Simulation summary

When a free-standing (001) film of 2 cation layers cut from monoclinic (P21/c) ZrO2 (with 2 H2O taken up on each face per 27 Å² cell) is calculated with r2SCAN+rVV10 (remark: not checked against measurements; sensitive to the arrangement of H; the k-mesh can miss a band edge), the EA (bulk band edge, mean of both faces) is 2.24 eV.
We ran one-shot HSE06 on r2SCAN+rVV10 orbitals and geometries on an isolated slab with 3 metal-atom layers built from bulk P21/c HfO<sub>2</sub> in the (011) orientation (bare) (remark: not checked against measurements; the k-mesh can miss a band edge) and found that its χ (from bulk CBM, face with higher E<sub>vac</sub>) is 2.19 eV and its E<sub>vac</sub> − E<sub>CBM</sub>(bulk) at the face with the lower vacuum level is 1.53 eV.
When an isolated slab with 8 metal-atom layers built from bulk P21/c Hf<sub>0.5</sub>Zr<sub>0.5</sub>O<sub>2</sub> in the (011) orientation (Hf and Zr in alternate planes, with 3 H2O taken up on each face per 38 Å² cell) is calculated with r2SCAN+rVV10 (remark: not checked against measurements; sensitive to the arrangement of H; the k-mesh can miss a band edge), the χ (from bulk CBM, face with higher E<sub>vac</sub>) is 1.69 eV and the E<sub>vac</sub> − E<sub>CBM</sub>(bulk) at the face with the lower vacuum level is 1.65 eV.